First-principles data

formula	case	method	remark	result
a free-standing (100) film of 8 cation layers cut from tetragonal (P42/nmc) ZrO2	indexed on a 3.6 × 3.6 × 5.2 Å cell, with 3 H2O taken up on each face per 37 Å² cell	r²SCAN on r²SCAN+rVV10 geometries	not checked against measurements	energy above the monoclinic bulk (space group P21/c), with H₂O referenced to the free molecule at 0 K 24.2 meV per cation; ΔE_bulk of the parent phase relative to the m-phase (P21/c) 79.8 meV per cation
free-standing HfO₂ slab (parent phase: tetragonal P42/nmc, orientation: (110), cation layers: 8)	planes indexed using lattice constants 3.6, 3.6, 5.2 Å, after adsorption of 2 H₂O on each face of the 26 Å² cell	HSE06 on r²SCAN+rVV10 geometries	not checked against measurements; it may have no barrier to the lower form; only metastable	energy above the monoclinic bulk (space group P21/c), with H₂O referenced to the free molecule at 0 K 126.1 meV per cation
free-standing (100) slab of polar orthorhombic (Pca21) Hf₀.₅Zr₀.₅O₂ with 6 cation layers	polar axis along c, alternating Hf and Zr planes, 3 H₂O adsorbed per 26 Å² surface cell on each side	HSE06 on r²SCAN+rVV10 geometries	not checked against measurements	energy above the monoclinic bulk (space group P21/c), with H₂O referenced to the free molecule at 0 K -17.3 meV per cation; ΔE_bulk of the parent phase relative to the m-phase (P21/c) 66.5 meV per cation